First-principles data

Compound	Case	Functional	Remark	ΔEel for the reaction [eV]	Thermodynamic driving force as ΔG of reaction at 200 °C, each gas at 1 bar [eV]	Thermodynamic driving force as ΔG of reaction at 300 °C, each gas at 1 bar [eV]	Thermodynamic driving force as ΔG of reaction at 400 °C, each gas at 1 bar [eV]
reaction Ir(cod)Cp(g) + 26 H2O(g) → Ir(s) + 13 CO2(g) + 69/2 H2(g)	cod: 1,5-cyclooctadiene	rev-vdW-DF2	this method missed its lab check, putting depositions too far uphill	11.45	-5.30	-7.52	-9.83
the reaction 2 IrAl(s) + IrF6(g) → 2 AlF3(s) + 3 Ir(s)	-	r2SCAN+rVV10//rev-vdW-DF2	this method missed its lab check, putting depositions too far uphill	-16.25	-15.07	-14.84	-14.62
reaction MoCl4(g) + 2/3 (CH3)2NNH2(g) → Mo(s) + 4/3 HCN(g) + 4 HCl(g)	-	optB88-vdW//rev-vdW-DF2	this method missed its lab check, putting depositions too far uphill	2.68	-0.16	-0.65	-1.14
reaction 3/10 Mo3Si(s) + MoCl5(g) → 19/10 MoCl2(s) + 3/10 SiCl4(g)	-	rev-vdW-DF2	this method missed its lab check, putting depositions too far uphill	-2.72	-1.80	-1.62	-1.44
reaction 7 AlH3(N(CH3)3)(g) + TiF4(g) → Al3Ti(s) + 4 AlH2F(g) + 7 N(CH3)3(g) + 13/2 H2(g)	-	optB88-vdW//rev-vdW-DF2	this method missed its lab check, putting depositions too far uphill	3.27	-3.24	-4.47	-5.70
overall reaction RhCl(CO)2(g) + (1/3) Al(CH3)3(g) → Rh(s) + (1/3) AlCl3(g) + (1/2) C2H6(g) + 2 CO(g)	-	RPBE//rev-vdW-DF2	this method missed its lab check, putting depositions too far uphill	-0.46	-1.25	-1.41	-1.56
reaction 2 Ni(tmeda)Cl2(g) + SiH4(g) → Ni2Si(s) + 2 tmeda(g) + 4 HCl(g)	tmeda: tetramethylethylenediamine	optB88-vdW//rev-vdW-DF2	this method missed its lab check, putting depositions too far uphill	0.08	-2.44	-2.91	-3.39
the reaction Ti(CH3CH(CH3)O)4(g) + 2 Al(N(CH3)2)3(g) → TiAl2(s) + 4 CH3CHCH2(g) + 2 CH3NCH2(g) + 4 HCN(g) + 4 CO(g) + 13 H2(g)	-	rev-vdW-DF2	this method missed its lab check, putting depositions too far uphill	25.89	5.79	2.37	-1.06
reaction MoF6(g) + 7/2 SiH3N(CH3)2(g) → MoSi2(s) + 3/2 SiF4(g) + 7/2 CH3NCH2(g) + 7 H2(g)	-	RPBE//rev-vdW-DF2	this method missed its lab check, putting depositions too far uphill	-3.05	-8.08	-8.95	-9.85
reaction Ru(acac)3(g) → Ru(s) + 15/4 C2H4(g) + 6 CO(g) + 3/2 CH4(g)	acac: acetylacetonate	RPBE//rev-vdW-DF2	this method missed its lab check, putting depositions too far uphill	5.44	-3.12	-4.73	-6.31
reaction Rh(CH2CHCH2)3(g) + 3/2 Al(CH3)2Cl(g) → RhAl(s) + 1/2 AlCl3(g) + 3 CH3CHCH2(g) + 3/2 C2H2(g) + 3/2 H2(g)	-	rev-vdW-DF2	this method missed its lab check, putting depositions too far uphill	0.95	-2.04	-2.58	-3.12
the reaction 9 Cu(dmap)2(g) + 22 Al(CH3)3(g) → Cu9Al4(s) + 18 Al(dmap)(CH3)2(g) + 30 CH3(g)	dmap: 1-dimethylamino-2-propoxide	rev-vdW-DF2	this method missed its lab check, putting depositions too far uphill	7.93	-2.87	-4.72	-6.56